Calculated properties

compound  space group  method  atomic volume [Å3/atom]
Cs₄AsI  P4/mmm, No. 123  r2SCAN+rVV10  55.6